Calculated properties

- NiAs-type SnIr [P63/mmc, hexagonal], (11-20)-oriented surface: r²SCAN γ_surf 1.59 J m⁻²
- monoclinic In5Co2Zr4 [P2/m, monoclinic]: GGA-PBEsol heat of formation -0.41 eV/atom
- rhombohedral In4CdAs4Se [R3m, rhombohedral]: HSE calculated direct gap E_g^dir 0.37 eV, calculated SOC-corrected band gap 0.24 eV, crystallographic density D_x 5.51 g cm⁻³, signed distance to the hull of all other phases (positive above) 9 meV atom⁻¹
- CuNb4Te2Se6 [C2/m], (100) surface: r2SCAN+rVV10 E_vac − E_F 5.34 eV
- tetragonal GaBe2CuTe4 [I-4, tetragonal]: the study of doping limits (r2SCAN, against HSE06's band edges) Fermi-level limit for hole doping, measured upward from the top of the valence band 0.05 eV, n-type pinning energy below the CBM 0.64 eV, doping limit (lesser of n-type and p-type) 0.05 eV
- tetragonal MgSiSb2 [I-42d, tetragonal]: HSE volume 30.1 Å³ per atom
- tetragonal Ni2CoSc4 [I4/mmm, tetragonal]: r²SCAN heat of formation -0.35 eV/atom
- monoclinic BiSe2 [C2/m, monoclinic], (2 0 -3)-oriented surface: r2SCAN+rVV10 (remark: may be polar) γ_surf 0.51 J m⁻²
- tetragonal Co2YGe2 [I4/mmm, tetragonal], (1 1 6)-oriented surface: r²SCAN γ_surf 1.44 J m⁻²
- MoFeB [Pnma]: r²SCAN volume 10.5 Å³ per atom
- orthorhombic MnCaNaO4 [Pnma, orthorhombic]: r2SCAN+U crystallographic density D_x 3.08 g cm⁻³, signed distance to the hull of all other phases (positive above) 12 meV atom⁻¹
- triclinic PbPt7S8O32 [P-1, triclinic]: HSE volume 15.6 Å³ per atom
- tetragonal Mo8ZnO10 [I41md, tetragonal]: r2SCAN+rVV10 volume 11.3 Å³ per atom
- tetragonal InNaGeSe4 [I-4, tetragonal]: r2SCAN+rVV10 single-particle level of the hole polaron measured from the VBM 0.63 eV, E_ST(h⁺) 0.21 eV
- cubic ordered Mg0.75Cd0.25S [P-43m, cubic], Cu_Mg center: r2SCAN, against HSE06's band edges donor ionization energy ΔE_D from the conduction band edge 3.16 eV, acceptor charge transition level referenced to the VBM 1.84 eV, min(E_T − E_V, E_C − E_T) for the deepest defect level 1.84 eV, defect luminescence band maximum 1.59 eV, classical carrier capture barrier ΔE_b 1.86 eV
- monoclinic In2Sc3Te6 [C2/m, monoclinic]: r²SCAN mean specific surface energy of the Wulff polyhedron 0.22 J m⁻², fraction of the Wulff shape covered by the predominant {hkl} family 52 %, flatness of the Wulff polyhedron 2.608, elongation of the Wulff shape 1.04, degree of sphericity of the equilibrium crystal habit 0.76, ΔE_f (5 nm particle) -1.002 eV/atom
- orthorhombic CaSrSi [Pnma, orthorhombic]: G₀W₀@r2SCAN calculated E_g,dir − E_g (G0W0, no excitonic effects) 0.02 eV
- In4As3Se [I-42m]: r2SCAN+rVV10 crystallographic density D_x 5.37 g cm⁻³, signed distance to the hull of all other phases (positive above) 104 meV atom⁻¹, cohesive energy (E_coh) 3.14 eV/atom, electronic density of states at the Fermi level N(E_F) 0.27 per eV per atom
- tetragonal NbBa2O4 [I4/mmm, tetragonal]: GGA-PBEsol G 56 GPa, tensile modulus 145 GPa
- cubic ordered In0.125Ga0.875As [F-43m, cubic]: HSE calculated SOC-corrected band gap 0.88 eV, crystallographic density D_x 5.28 g cm⁻³, signed distance to the hull of all other phases (positive above) 13 meV atom⁻¹
- monoclinic In2Cu2Te3S [C2, monoclinic]: HSE06 with spin-orbit coupling where it matters, averaged at 300 K, over all directions avg. m_h* at the HSE06 level 0.48 m_0
- monoclinic Cr2MnSe4 [C2/m, monoclinic]: r2SCAN+rVV10 largest local moment 4.27 μ_B, spontaneous magnetization 0.00 T, energy by which FM order is favored over the best competing order -17 meV per magnetic atom
- wurtz-stannite CdAg2SiS4, (0 1 0)-oriented surface: r²SCAN ionisation energy 5.67 eV
- orthorhombic ZnY2Si3 [Fddd, orthorhombic]: r²SCAN heat of formation -0.69 eV/atom